DFT results

## tetragonal Zn<sub>4</sub>Ag<sub>8</sub>Nd (space group I4/mmm)
r²SCAN results
electrical resistivity at 300 K: 15.3 micro-ohm cm

## rhombohedral TaCaN<sub>2</sub> (space group R-3m)
GGA-PBEsol results
electrical resistivity at 300 K: 38.8 micro-ohm cm

## monoclinic Zr<sub>8</sub>O<sub>3</sub>N<sub>2</sub> (space group C2/m)
r²SCAN results
electrical resistivity at 300 K: 115.8 micro-ohm cm

## spinel CuRh2S4 (space group Fd-3m)
r²SCAN results
electrical resistivity at 300 K: 206.6 micro-ohm cm
experimental value: resistivity = 1585 μΩ cm (spinel, 298 K)

## orthorhombic V<sub>4</sub>BC<sub>2</sub> (space group Cmcm)
r²SCAN results
electrical resistivity at 300 K: 63.8 micro-ohm cm

## tetragonal Sn<sub>5</sub>SbTe<sub>4</sub> (space group I4/mmm)
GGA-PBEsol results
electrical resistivity at 300 K: 60.0 micro-ohm cm

## orthorhombic Hf<sub>3</sub>C<sub>2</sub>N (space group Immm)
r²SCAN results
electrical resistivity at 300 K: 11.2 micro-ohm cm

## tetragonal Ho<sub>4</sub>H<sub>9</sub> (space group I4/mmm)
r²SCAN results
electrical resistivity at 300 K: 37.9 micro-ohm cm

## tetragonal Cu<sub>2</sub>PdSc<sub>2</sub> (space group I4/mmm)
r²SCAN results
electrical resistivity at 300 K: 14.2 micro-ohm cm

## monoclinic Zr<sub>8</sub>O<sub>2</sub>N<sub>3</sub> (space group C2/m)
r²SCAN results
electrical resistivity at 300 K: 80.7 micro-ohm cm

## monoclinic BeY<sub>6</sub>Se<sub>5</sub> (space group C2/m)
GGA-PBEsol results
electrical resistivity at 300 K: 33.7 micro-ohm cm

## rhombohedral Au<sub>6</sub>PtBa<sub>12</sub> (space group R-3)
r²SCAN results
electrical resistivity at 300 K: 181.6 micro-ohm cm

## monoclinic Sn<sub>2</sub>Ba<sub>3</sub>N<sub>2</sub> (space group P2<sub>1</sub>/m)
r²SCAN results
electrical resistivity at 300 K: 56.4 micro-ohm cm

## rhombohedral Al<sub>7</sub>Mg<sub>6</sub> (space group R-3m)
r²SCAN results
electrical resistivity at 300 K: 10.0 micro-ohm cm

## hexagonal Zr<sub>5</sub>CSb<sub>3</sub> (space group P6<sub>3</sub>/mcm)
GGA-PBEsol results
electrical resistivity at 300 K: 122.8 micro-ohm cm

## PrNd6Se8 (space group Fm-3m, #225)
r²SCAN results
electrical resistivity at 300 K: 43.2 micro-ohm cm

## monoclinic Ti<sub>4</sub>MgN<sub>5</sub> (space group C2/m)
r²SCAN results
electrical resistivity at 300 K: 38.5 micro-ohm cm

## Sc3Pt2In3 (space group P-62m)
GGA-PBEsol results
electrical resistivity at 300 K: 27.2 micro-ohm cm

## monoclinic Hf<sub>4</sub>C<sub>3</sub>N (space group C2/m)
r²SCAN results
electrical resistivity at 300 K: 11.4 micro-ohm cm

## PmMg (space group Pm-3m)
r²SCAN results
electrical resistivity at 300 K: 61.6 micro-ohm cm

## hexagonal Ti<sub>3</sub>AlN<sub>2</sub> (space group P6<sub>3</sub>/mmc)
r²SCAN results
electrical resistivity at 300 K: 64.9 micro-ohm cm

## monoclinic Bi<sub>8</sub>Pt<sub>3</sub>Rh (space group P2/m)
GGA-PBEsol results
electrical resistivity at 300 K: 19.6 micro-ohm cm

## tetragonal Mo<sub>4</sub>W<sub>3</sub> (space group I4/mmm)
r²SCAN results
electrical resistivity at 300 K: 6.5 micro-ohm cm

## B2 ZnZr
r²SCAN results
electrical resistivity at 300 K: 28.2 micro-ohm cm

## Heusler AlTaNi<sub>2</sub>
r²SCAN results
electrical resistivity at 300 K: 62.5 micro-ohm cm

## orthorhombic AlZr<sub>2</sub>Si (space group Amm2)
r²SCAN results
electrical resistivity at 300 K: 21.2 micro-ohm cm

## tetragonal In<sub>5</sub>Li<sub>2</sub> (space group P4/mbm)
r²SCAN results
electrical resistivity at 300 K: 20.4 micro-ohm cm

## Hf2Nb2C3 (space group R-3m)
r²SCAN results
electrical resistivity at 300 K: 20.0 micro-ohm cm

## tetragonal ZnCu<sub>2</sub>Ni (space group P4/mmm)
r²SCAN results
electrical resistivity at 300 K: 4.0 micro-ohm cm

## tetragonal WSi2 (space group I4/mmm)
r²SCAN results
electrical resistivity at 300 K: 11.0 micro-ohm cm
experimental value: resistivity = 12.5 μΩ cm (bulk)

## orthorhombic Cu<sub>4</sub>Ho<sub>3</sub>Ge<sub>4</sub> (space group Immm)
r²SCAN results
electrical resistivity at 300 K: 20.6 micro-ohm cm

## Sc5CS4 (space group I4/m)
r²SCAN results
electrical resistivity at 300 K: 24.4 micro-ohm cm